DFT results

## B2 Ba1 Rh2 in I4/mmm
r2SCAN results
states at the Fermi level: 0.22 per eV per atom